crystal & symmetry & functional & result \\
\hline
monoclinic C6H3Ag2ClO4S & P21/c & r2SCAN+rVV10 & electron mass parallel to the b-axis 0.97 m_e; electron m* (∥ c) 1.1 m_e \\
Na2HgF4 & I41/amd & r2SCAN & electron effective mass in the ab plane 0.53 m_e; electron m* (∥ c) 0.70 m_e \\
monoclinic V2LuK3O8 & P21/m & r2SCAN & electron mass parallel to the b-axis 2.1 m_e; electron m* (∥ c) 4.7 m_e; conduction-band effective mass along the bc-plane normal 41 m_e \\
triclinic FeNa2GeF6 & P1 & r2SCAN+U & mn* at 21° to the bc-plane normal 1.0 m_e; effective electron mass at 14° to the b* axis 1.2 m_e; electron effective mass in a direction tilted 15 degrees from the c axis 1.5 m_e \\
monoclinic Na2AlCO7P & P21/m & r2SCAN & mn* at 9° to the bc-plane normal 0.53 m_e; electron effective mass in a direction tilted 9 degrees from the c axis 0.60 m_e; electron mass parallel to the b-axis 0.65 m_e \\
monoclinic C20H10F6 & C2/c & r2SCAN+rVV10 & effective mass mn* for electrons 18° away from the a axis 1.9 m_e; me* at 18° from the ab-plane normal 21 m_e \\
tetragonal LiSr2C3H & P4/mbm & r2SCAN & electron effective mass in the ab plane 1.1 m_e; electron m* (∥ c) 0.67 m_e \\
Rb2Co2PaO6 & Cm & r2SCAN+U & effective electron mass in the a direction 11 m_e; electron mass parallel to the b-axis 12 m_e \\
hexagonal Ga2RaO4 & P6322 & r2SCAN & electron effective mass in the ab plane 0.34 m_e; electron m* (∥ c) 0.37 m_e \\
monoclinic Tm2TbTl3Se6 & C2/m & r2SCAN+rVV10 & effective mass mn* for electrons 6° away from the a axis 0.79 m_e; electron mass parallel to the b-axis 0.80 m_e; me* at 6° from the ab-plane normal 0.82 m_e \\
KPaUO6 & Imma & r2SCAN & electron mass parallel to the b-axis 9.6 m_e \\
Sr3Al2N4 & C2/c & r2SCAN & electron effective mass in a direction tilted 8 degrees from the c axis 0.98 m_e; electron mass parallel to the b-axis 1.3 m_e; mn* at 8° to the bc-plane normal 1.4 m_e \\
triclinic Sn2AgKCl6 & P1 & r2SCAN+rVV10 & mn* at 23° to the bc-plane normal 0.77 m_e; electron effective mass in a direction tilted 13 degrees from the c axis 1.2 m_e; electron effective mass me* (19° off the b-axis) 2.1 m_e \\
orthorhombic PtMg2O4 & Imma & r2SCAN & electron mass parallel to the b-axis 0.62 m_e; effective electron mass in the a direction 0.84 m_e; electron m* (∥ c) 1.0 m_e \\
orthorhombic Ge2ON2 & Cmc21 & r2SCAN & electron m* (∥ c) 0.29 m_e; electron mass parallel to the b-axis 0.35 m_e; effective electron mass in the a direction 0.36 m_e \\
orthorhombic BeY2O4 & Pnma & r2SCAN & electron mass parallel to the b-axis 0.41 m_e; electron m* (∥ c) 0.65 m_e; effective electron mass in the a direction 0.67 m_e \\
trigonal Cd2Ba2O2SeS & P3m1 & r2SCAN+rVV10 & electron effective mass in the ab plane 0.22 m_e; electron m* (∥ c) 0.47 m_e \\
tetragonal K2Rb2OCl2 & I4/mmm & r2SCAN+rVV10 & electron effective mass in the ab plane 0.45 m_e; electron m* (∥ c) 0.52 m_e \\
orthorhombic UBeCsSe3 & Cmcm & r2SCAN+rVV10 & effective electron mass in the a direction 0.16 m_e; electron mass parallel to the b-axis 1.4 m_e; electron m* (∥ c) 3.9 m_e \\
orthorhombic PbNaCl3 & Cmcm & r2SCAN+rVV10 & effective electron mass in the a direction 0.40 m_e; electron m* (∥ c) 0.42 m_e; electron mass parallel to the b-axis 3.5 m_e \\
ZnOs2O6 & P42/mnm & r2SCAN & electron effective mass in the ab plane 1.4 m_e; electron m* (∥ c) 1.4 m_e \\
orthorhombic V2TlS4 & Imm2 & r2SCAN & effective electron mass in the a direction 1.8 m_e; electron m* (∥ c) 2.3 m_e; electron mass parallel to the b-axis 4.9 m_e \\
monoclinic PuBi2Tl3Se6 & C2/m & r2SCAN+rVV10 & effective mass mn* for electrons 7° away from [10−1] 0.24 m_e; electron mass parallel to the b-axis 1.1 m_e; effective mass mn* for electrons 12° away from [101] 1.6 m_e \\
monoclinic Ti2La2O5Se2 & C2/m & r2SCAN & electron mass parallel to the b-axis 0.84 m_e; effective electron mass in the a direction 0.93 m_e; me* (⊥ ab) 18 m_e \\
CaCe2S2F4 & I4/mmm & r2SCAN & electron effective mass in the ab plane 0.40 m_e; electron m* (∥ c) 3.7 m_e \\
WMoO6 & R3m & r2SCAN & electron effective mass in the ab plane 1.4 m_e; electron m* (∥ c) 1.3 m_e \\
Co3Fe(PO4)4 & Pm & r2SCAN+U & conduction-band effective mass along the bc-plane normal 8.2 m_e \\
triclinic C8H8N2O4S2 & P-1 & r2SCAN+rVV10 & mn* at 20° to the bc-plane normal 5.5 m_e; electron effective mass me* (20° off the b-axis) 9.2 m_e \\
tetragonal CrMnK2Cl6 & I4/m & r2SCAN+U+rVV10 & electron effective mass in the ab plane 2.6 m_e; electron m* (∥ c) 15 m_e \\
triclinic C14H34N12O12S4 & P-1 & r2SCAN+rVV10 & effective mass mn* for electrons 13° away from [11−1] 12 m_e \\
monoclinic BiLaO3 & C2/c & r2SCAN & electron mass parallel to the b-axis 0.46 m_e; effective mass mn* for electrons 3° away from the a axis 0.51 m_e; me* at 3° from the ab-plane normal 1.7 m_e \\
dolomite calcium magnesium carbonate & R-3 & r2SCAN & electron effective mass in the ab plane 1.7 m_e; electron m* (∥ c) 3.2 m_e \\